[rVV10] SnHfS₃Se in Pm: B0 = 35 GPa
[MACE-MPA-0 (machine-learned potential)] Ga₂CuPd in P4/mmm: B0 = 101 GPa